{"formula": "tantalum diselenide", "case": "2D sheet, uniaxial ε = +3% along the shortest lattice translation", "xc": "PET-MAD-S 1.6 (machine-learned potential)", "energy relative to the unstrained structure [meV atom⁻¹]": 6.099, "σ_2D (uniaxial, tensile positive) [N/m]": 1.913}
{"formula": "VYO3", "sg": "Imma, No. 74", "case": "uniaxial strain ∥ [010]: +2%, transverse dimensions constant", "xc": "CHGNet 0.3.0 (machine-learned potential)", "energy relative to the unstrained structure [meV atom⁻¹]": 2.166, "tension-positive uniaxial stress [GPa]": 2.906}
{"formula": "ordered In0.5Al0.5As0.5Sb0.5", "sg": "P3m1, No. 156", "case": "ε_biax = +0.75% in the (10-10) plane", "xc": "PBEsol", "energy relative to the unstrained structure [meV atom⁻¹]": 0.975, "mean biaxial stress (tension positive) [GPa]": 0.750}
{"formula": "Zn3YPAs2", "sg": "P-6m2, No. 187", "case": "ε_biax = +1.5% in the (11-20) plane", "xc": "LDA", "energy relative to the unstrained structure [meV atom⁻¹]": 3.517, "mean biaxial stress (tension positive) [GPa]": 1.596}
{"formula": "ordered In0.25Al0.75P0.5As0.5", "sg": "Pm, No. 6", "case": "ε_biax = +0.8% in the (001) plane", "xc": "SevenNet-0 (machine-learned potential)", "energy relative to the unstrained structure [meV atom⁻¹]": 1.240, "mean biaxial stress (tension positive) [GPa]": 1.054}
{"formula": "VNbTi2S8", "sg": "Pmmm, No. 47", "case": "sheared by +3% between the [010] and [100] axes", "xc": "AM05", "remark": "doubtful", "energy relative to the unstrained structure [meV atom⁻¹]": 2.807, "τ_shear [GPa]": 1.573}
{"formula": "Ca2AgSn", "sg": "Amm2", "case": "-2.4% uniaxial strain along [001], other dimensions held", "xc": "PBEsol", "remark": "doubtful", "energy relative to the unstrained structure [meV atom⁻¹]": 4.525}
{"formula": "In2CuAuO4", "sg": "C2/m, No. 12", "case": "-0.8% axial strain in the [100] direction", "xc": "MACE-MPA-0+D3(BJ) (machine-learned potential)", "energy relative to the unstrained structure [meV atom⁻¹]": 0.468, "tension-positive uniaxial stress [GPa]": -1.264}
{"formula": "AlSiGeTaO8", "sg": "I-4m2, No. 119", "case": "ε_biax = +1% in the (001) plane", "xc": "r2SCAN", "energy relative to the unstrained structure [meV atom⁻¹]": 2.594, "mean biaxial stress (tension positive) [GPa]": 4.441}
{"formula": "Al3AsSb2", "sg": "Imm2, No. 44", "case": "ε_biax = -1% in the (001) plane", "xc": "PBE", "energy relative to the unstrained structure [meV atom⁻¹]": 1.567, "mean biaxial stress (tension positive) [GPa]": -0.888}
{"formula": "ordered Ge0.5Si0.5O2", "sg": "I-4, No. 82", "case": "ε_biax = -3% in the (001) plane", "xc": "WC", "energy relative to the unstrained structure [meV atom⁻¹]": 2.691, "mean biaxial stress (tension positive) [GPa]": -0.939}
{"formula": "ordered Mg0.2Zn0.8S", "sg": "R3m, No. 160", "case": "ε_biax = +3% in the (0001) plane", "xc": "r2SCAN", "energy relative to the unstrained structure [meV atom⁻¹]": 15.81, "mean biaxial stress (tension positive) [GPa]": 4.018}
{"formula": "ordered Sn1.5Ge0.5SiN4", "sg": "Pm, No. 6", "case": "ε_biax = +2% in the (100) plane", "xc": "PBE", "energy relative to the unstrained structure [meV atom⁻¹]": 7.962, "mean biaxial stress (tension positive) [GPa]": 4.687}
{"formula": "ScLuSi2O7", "sg": "C2, No. 5", "case": "ε_biax = +0.8% in the (010) plane", "xc": "PBEsol", "energy relative to the unstrained structure [meV atom⁻¹]": 1.146, "mean biaxial stress (tension positive) [GPa]": 2.154}
{"formula": "TaCr5N6", "sg": "P-6m2", "case": "+1.5% biaxial strain in the (0001) plane", "xc": "MACE-MPA-0 (machine-learned potential)", "energy relative to the unstrained structure [meV atom⁻¹]": 5.342, "mean biaxial stress (tension positive) [GPa]": 6.553}
{"formula": "ZnCd2S3", "sg": "I-4m2, No. 119", "case": "ε_biax = +1.5% in the (001) plane", "xc": "Stillinger-Weber (force field)", "energy relative to the unstrained structure [meV atom⁻¹]": 3.931, "mean biaxial stress (tension positive) [GPa]": 1.792}